Computed values

PET-OMat-S+D3(BJ) (machine-learned potential) gives monoclinic In5GaSe5S (Cm) a min. optical phonon freq. at Γ (imag. as negative) of 41.28 1/cm.

PBEsol predicts that trigonal In2AlP2As (P3m1) has a min. optical phonon freq. at Γ (imag. as negative) of 44.55 1/cm.

MACE-MPA-0+D3(BJ) (machine-learned potential) gives SnZnTe2 (R3m) a min. optical phonon freq. at Γ (imag. as negative) of 31.51 1/cm.

PET-MAD-S 1.6 (machine-learned potential) gives rhombohedral In2CTe (R3m) a min. optical phonon freq. at Γ (imag. as negative) of 61.04 1/cm.

PET-OMat-S (machine-learned potential) gives monoclinic Co2InSb (P21) a min. optical phonon freq. at Γ (imag. as negative) of 87.09 1/cm.

SevenNet-0 (machine-learned potential) gives trigonal HfZr2N3 (P-3m1) a min. optical phonon freq. at Γ (imag. as negative) of 96.30 1/cm.

PET-OMat-S+D3(BJ) (machine-learned potential) gives NaCaLaI6 (P312) a min. optical phonon freq. at Γ (imag. as negative) of 26.45 1/cm.

PET-MAD-S 1.6 (machine-learned potential) gives VBGe2 (P3m1) a min. optical phonon freq. at Γ (imag. as negative) of 145.4 1/cm.

PET-OMat-S (machine-learned potential) gives rhombohedral ordered Mg0.4Cd0.2Zn0.4S (R3m) a min. optical phonon freq. at Γ (imag. as negative) of 39.29 1/cm.

SevenNet-l3i5+D3(BJ) (machine-learned potential) gives orthorhombic YPb2TaO6 (Amm2) a min. optical phonon freq. at Γ (imag. as negative) of 38.73 1/cm.

PBEsol gives trigonal MgZn2S2Se (P3m1) a min. optical phonon freq. at Γ (imag. as negative) of 49.83 1/cm.

PBEsol gives orthorhombic ordered Rb0.5K0.5CuO2 (Amm2) a min. optical phonon freq. at Γ (imag. as negative) of 76.62 1/cm.